DFT results

* gaseous CuBr, name: copper monobromide: binary-encounter-Bethe (BEB) theory on Hartree-Fock orbitals with an ωB97M-V threshold (remark: not checked against measurements; its ionization threshold is unsure; Hartree-Fock's electronic state may differ from DFT's) maximum total electron-impact ionization cross section 7.75 Å², peak position of the electron-impact ionization cross section 70 eV
* low-density a-InGaZnO4 model with ρ = 4.75 g·cm⁻³, Ga atom (bonded to 4 O; 3.15 Å from the defect) at interstitial H (charge -1; as H on metal; nearest metals Ga at 1.6 Å, In at 2.9 Å, Zn at 2.9 Å, In at 3.1 Å and Zn at 3.1 Å): DFT (r2SCAN) (remark: such values missed their lab check; a learned potential made the glass; the structure isn't a minimum in HSE06; usually not the lowest form at this charge; includes a lasting rearrangement of the glass) ⁷¹Ga NMR quadrupolar coupling parameter C_Q -19.9 MHz, ηQ 0.12
* Si(OEt)4 adsorbed on dried amorphous SiO2, with strained, exposed Si and 1.4 free OH per nm², coverage 0.69 per nm², reacted: split into SiC6H15O3 (on O) and C2H5O (on Si), 1 Si-O bond opened: RPBE-D3//r2SCAN+rVV10 (remark: the same calculation in r2SCAN+rVV10 missed its lab check; one small patch, and a learned potential made the glass; the surface is metastable, as it has a lower form; other products may be lower) E_ads for reactive adsorption from the gas phase (negative if exothermic) -2.07 eV
* monoclinic HfO2 (space group P21/c), Te on O's site, on the O site with 3 Hf neighbours at a mean 2.08 Å, net spin 1 μB at charge +1 and 0 μB at charge 0: hybrid DFT (HSE06) (remark: it has rearranged away from the named sites; one charge is never the lowest (negative U); such energies were too low in their lab check) vertical optical emission energy, conduction band to defect, charge +1 before capture 1.93 eV, vertical defect-to-conduction-band transition energy, initial charge 0 4.03 eV
* Si, nitrogen-vacancy complex (VSi–NSi), charge 0, spin 1/2, about Cs symmetry, nucleus: Si with 3 Si at 2.33 to 2.34 Å, with the most spin: hybrid DFT (HSE06) Voronoi spin population of the atom 0.542 electrons, Ns↑ − Ns↓ in the atom's PAW sphere 0.035 electrons, integrated p spin density inside the atomic PAW sphere 0.178 electrons, d-projected spin magnetization within the atom's PAW sphere -0.002 electrons
* antimony grain-boundary diffusion along the CSL Σ5 (310)[001] symmetric tilt boundary in face-centred cubic copper: DFT-PBEsol (remark: the same calculation in r2SCAN missed its lab check) activation enthalpy of diffusion in the [001] direction, including any defect formation enthalpy 1.41 eV, activation enthalpy of diffusion in the [1-30] direction, including any defect formation enthalpy 1.50 eV
* initially bare NiSi(010), in the setting Pnma, whose b is the shortest axis, after adsorbing 10.6 Cl per nm², 1.13 nm² cell: r2SCAN+rVV10 (remark: a rebuilt layer, which a real surface needn't reach; the starting surface has a lower form) number of severed backbonds in the slab cell 13
* the aqueous conversion of [Co(C2H4O7P2)(H2O)4]²⁻ (octahedral, quartet, ligand bound by 2 phosphoryl O, protonated at alcohol O) to [Co(C2H5O7P2)(OH)(H2O)]²⁻ (tetrahedral, quartet, ligand bound by 2 phosphoryl O, protonated at alcohol O and phosphoryl O), balanced by liquid water; ligand, in any protonation state: 1-hydroxyethane-1,1-diphosphonate: ωB97M-V/SMD//B3LYP-D4 with no outer waters (remark: not checked against measurements) standard Gibbs energy change (ΔG°, 25 °C) 11.0 kJ/mol
* aqueous cleavage of the B-N bond of B(OH)2-NHB(NH2)2 (a cluster model of boron nitride) by HF with H3O⁺, 3 additional explicit water molecules, 1 M preassociated etchant, associative pathway: LC-ωPBE-D3(BJ)/SMD//B3LYP-D4 (remark: this method missed its lab check) ΔGRC relative to isolated reactants (T = 25 °C) -16.4 kJ/mol, relative Gibbs energy of TS1 (B-F bond forming and H transfer, 25 °C, separated reactants taken as zero) 24.0 kJ/mol, relative Gibbs energy of intermediate 1 (adduct, 25 °C, separated reactants = 0) -2.4 kJ/mol, free energy of the hydrogen-transfer transition state TS2 with respect to the isolated reactants at 25 °C 7.7 kJ/mol, Gibbs energy ΔG of the 2nd intermediate (addition complex) relative to the infinitely separated reactants at 25 °C -24.5 kJ/mol, Gibbs free energy of TS3 (B-N bond cleavage) relative to the separated reactants at 25 °C -17.8 kJ/mol
* the reaction CCN* → CN* + C* on Al/Sc-terminated Al3Sc(111): RPBE//rev-vdW-DF2 (remark: not checked against measurements; an adsorbed atom has sunk below the surface; the surface itself rearranges) reaction energy with each species adsorbed separately 0.43 eV
* pristine ruthenium (0001) substrate, C atom (bonded to 3 H and C) of intact adsorbed EtSH, areal coverage of 0.99 per square nanometer: r2SCAN ΔSCF on r2SCAN+rVV10 geometries (remark: not checked against measurements; at best metastable, as a reacted form is lower) core-level C 1s binding-energy shift (relative to C bonded to 3 H and C in gaseous EtSH, after adding the adsorbate-free surface's work function) -0.68 eV, initial-state part of the C 1s shift (relative to C bonded to 3 H and C in gaseous EtSH, after adding the adsorbate-free surface's work function) 1.30 eV, final-state (screening) part of the C 1s shift (relative to C bonded to 3 H and C in gaseous EtSH, after adding the adsorbate-free surface's work function) -1.98 eV
* CH2CO(a) → CH2(a) + CO(a) on the rhodium (111) surface: harmonic transition-state theory on optB88-vdW//rev-vdW-DF2 (remark: the same calculation in rev-vdW-DF2 missed its lab check on barriers) lg(k_fwd/s⁻¹) at 200 °C 8.5, lg(k_fwd/s⁻¹) at 300 °C 9.5, lg(k_fwd/s⁻¹) at 400 °C 10.2, log10 of the reverse reaction rate per site in s⁻¹ at unit coverages and 300 °C 1.8, log10 γ at 300 °C, γ = reaction probability per gas-surface collision 0.0
* gas-phase reaction Hf(CH3)2Cp2 + Si(OH)(OSiH3)3 → Hf(CH3)Cp2(OH) + Si(CH3)(OSiH3)3, second reactant: a molecular model of a lone silanol; surface modeled: silica: ωB97M-V//ωB97X-D3(BJ) quantum tunnelling correction factor at 100 °C from the Eckart model for the highest transition state 1, quantum tunnelling correction factor at 200 °C from the Eckart model for the highest transition state 1, quantum tunnelling correction factor at 300 °C from the Eckart model for the highest transition state 1, quantum tunnelling correction factor at 400 °C from the Eckart model for the highest transition state 1
* P substituting for Si at the coincidence interface of Si-terminated CoSi2(111) with Ta-terminated WC-type TaN(0001), most stable site, one solute atom per 0.86 nm², matched at 7:12 surface cells, rotated by 10.9°, TaN strained by -2.2% and -2.2%: DFT (r2SCAN) (remark: an idealized interface, with no sites tried inside the TaN) smallest P-Co spacing around the P solute 2.12 Å, smallest P-Ta spacing around the P solute 2.36 Å, smallest P-Si spacing around the P solute 2.43 Å, atoms-in-molecules (AIM) charge of the P solute atom -0.75 e, Voronoi volume VV of solute P 13.3 Å³
* TiSi (space group Pnma): RPBE + defect scattering theory (remark: not checked against measurements; this defect holds the excess only below a site fraction of about 7e-08 at 400 °C; only the initial slope, as a whole at.% may add far less) ρ0 per at.% excess Ti (dilute limit, Si vacancies) 262 μΩ·cm
* clean TiN(100), reaction Ru(dmbd)(CO)3 → Ru(CO)3* + dmbd* (Ru(dmbd)(CO)3 = tricarbonyl(2,3-dimethylbutadiene)ruthenium) at a full inhibitor layer of acetic acid (bound by AcOH → C2H3O2* + ½ H2; 5.6 per nm²), 1.78 nm² periodic slab, gas held at 10 Pa: transition-state theory on r2SCAN+rVV10 (remark: not checked against measurements; from a constrained structure, not a true saddle; its electronic state is in doubt; the final products' energy is unknown; with estimated vibrations) log10 of the net turnover frequency in s⁻¹ at 150 °C, neglecting competing reactions -49.4, log10 of the net turnover frequency in s⁻¹ at 250 °C, neglecting competing reactions -40.6, log10 of the net turnover frequency in s⁻¹ at 350 °C, neglecting competing reactions -34.6
* Y on Hf's site in a stack of monoclinic HfO2(001) between Ti3AlC(001) electrodes, 2.9 Å from the outermost electrode plane at interface 1, site bonded to 6 O, 7.5×10¹³ cm⁻²: hybrid DFT (HSE06) (remark: one site in one model; run without spin) ΔN_Bader of the electrode due to the defect (positive for electrons gained) -0.13, qB(Y), the net Bader charge 2.20 e
* beta-Si3N4 (space group P63/m), C on Si's site, charge +1, spin 1/2, about Cs symmetry, nucleus: Si with 4 N at 1.72 to 1.73 Å, 1.72 Å from the atom with the most spin: r2SCAN on HSE06 geometries (remark: the isotropic part lacks core polarization) Si-29 contact hyperfine constant 30.7 MHz, A_dip(²⁹Si) (A∥ = A_iso + 2A_dip) 0.69 MHz
* gaseous Mo(CO)2(CNMe), name: dicarbonyl(methyl isocyanide)molybdenum: binary-encounter-Bethe (BEB) theory on Hartree-Fock orbitals with an ωB97M-V threshold (remark: not checked against measurements; Hartree-Fock's electronic state may differ from DFT's) 50 eV total electron ionisation (EI) cross-section 17.4 Å², 70 eV total electron ionisation (EI) cross-section 18.5 Å², 100 eV total electron ionisation (EI) cross-section 18.2 Å², 200 eV total electron ionisation (EI) cross-section 14.8 Å², 500 eV total electron ionisation (EI) cross-section 8.87 Å², 1000 eV total electron ionisation (EI) cross-section 5.43 Å²
* gaseous Al(OEt), name: ethoxoaluminium: ωB97M-V//ωB97X-D3(BJ) (remark: not checked against measurements) VIE 8.88 eV, adiabatic ionisation energy 8.74 eV
* wurtzite Al0.75Sc0.25N with La on 16.7% of the cation sites, (0001) film at -1% biaxial strain, one quasi-random Al28Sc12La8N48 cell: DFT (r2SCAN) (remark: not checked against measurements) ε⊥^S (static, E ⊥ c) 12.72, ε33^S (static) 15.83
* GaAs(110), with one OH on each top Ga and one H on each top As, etch step *AsH + HF(g) → F (on 1 Ga) + *AsH-H (HF splitting its H-F bond), 1.35 nm² cell: RPBE//r2SCAN+rVV10 (remark: not checked against measurements; the surface is metastable, as it has a lower form) binding energy of the reactant on the surface before reaction (negative if bound) -0.51 eV, reaction energy with the separated reactants as the zero of energy 0.68 eV
* gaseous ZrO, name: zirconium monoxide: r2SCAN-D4//ωB97X-D3(BJ) (remark: not checked against measurements) vertical detachment energy (VDE) of the anion 1.09 eV
* gaseous SiCl3(OPh)⁻, doublet, anion of: trichloro(phenoxy)silane: ωB97X-D3(BJ) Hirshfeld charge of the silicon atom 0.23 e, minimum Hirshfeld charge on a single Cl atom -0.33 e, highest Hirshfeld charge on any Cl atom -0.23 e, Hirshfeld charge on the phenoxo ligand -0.36 e, integrated spin density on the Si atom (Hirshfeld partitioning) 0.53, lowest spin population on an individual chlorine atom from Hirshfeld analysis 0.06
* two-atom system of uncharged Sc and Y in free space, lowest-lying state found, unrestricted orbitals: scalar-relativistic MP2 (remark: unlike r2SCAN's) net number of unpaired spins at a separation of 0.8 Å 0.00, net number of unpaired spins at a separation of 1.6 Å 0.00, net number of unpaired spins at a separation of 2.2 Å 0.00
* dissociation of cyclo[CH(SiI3)CHCHCHCH]* into cyclo[CH(SiI2)CHCHCHCH]* and I* on the Si-terminated (011) surface of MnP-type RhSi (axes b < a < c): rev-vdW-DF2 (remark: not checked against measurements) reaction energy with each species adsorbed separately -2.20 eV
* a-In–Ga–Zn–O with cation ratio In:Ga:Zn = 1:4:1, O vacancy (charge +1; the missing O was bonded to 1 In, 2 Ga and 1 Zn; nearest metals Ga at 1.8 Å, In at 2.3 Å, Zn at 2.7 Å, Ga at 2.8 Å and Zn at 3.2 Å): HSE06 on r2SCAN geometries (remark: not checked against measurements; a learned potential made the glass; this form is never the stable one in HSE06) standard deviation of the complete electron paramagnetic resonance line shape from hyperfine coupling to indium, gallium and hydrogen nuclei 132.5 mT, RMS field spread σB of the whole In, Ga and H EPR hyperfine pattern about its center of gravity (largest single-nucleus contribution excluded) 74.1 mT, spin-density participation ratio normalised to a cell of about 170 atoms 0.037
* Ni diffusion along the Σ7 (321)[-111] symmetric tilt grain boundary in bcc W: DFT-PBEsol (remark: the same calculation in r2SCAN missed its lab check) relative stability of substitutional Ni (energy above the lowest-energy Ni state there) 0.00 eV, energy of interstitial or interstitialcy Ni above the most favourable Ni configuration there 0.35 eV
* amorphous InZnO_x (In/Zn = 1/1), O atom (bonded to 3 In and 1 Zn; 3.84 Å from the defect) at an O vacancy holding one H (charge +1; as H on metal; the missing O was bonded to 4 In; nearest metals In at 2.1 Å, In at 2.2 Å, In at 2.8 Å, Zn at 3.2 Å and In at 3.2 Å): HSE06 on r2SCAN geometries (remark: such values missed their lab check; a learned potential made the glass; includes a lasting rearrangement of the glass) nuclear quadrupole coupling constant C_Q of ¹⁷O -3.38 MHz
* YPd (space group Cmcm), (001) top surface, current in that plane and perpendicular to [100], single crystal with fully diffuse surfaces: r2SCAN + a Boltzmann size-effect model (remark: not checked against measurements; its bulk resistivity comes from a calculation that missed its lab check) electrical resistivity at T = 295 K for a square cross-section interconnect line with 5 nm width 87.4 μΩ·cm, electrical resistivity at T = 295 K for a square cross-section interconnect line with 10 nm width 55.7 μΩ·cm, electrical resistivity at T = 295 K for a square cross-section interconnect line with 20 nm width 40.1 μΩ·cm
* SiI3* → SiI2* + I* on the Sc/Si-terminated ScSi(010) surface (lattice constants c < a < b): RPBE//rev-vdW-DF2 (remark: the program warned about an electronic state; the saddle is mainly another motion than the bond's breaking; a reactant or product has no intact minimum; further bonds break past the saddle) activation barrier relative to the adsorbed reactant 0.29 eV
* porous OSG (SiCOH) network of composition Si27C18O45H54 with three Si atoms for every two methyl groups, reaction Si-O + HBr → Si-Br + H-O of one molecule with one Si-O bond, product of attack on a representative 1.62 Å Si–O bond, attacked Si initially coordinated by 4 O, leaving O by 2 Si at 141° to that bond: r2SCAN+rVV10 (remark: the glass is a bond-switching model) Bader charge on the attacked Si atom 3.14 e, QTAIM charge of the leaving O atom -1.48 e, partial charge (Bader) on the molecule's Br -0.71 e, Bader charge of the transferred hydrogen 0.65 e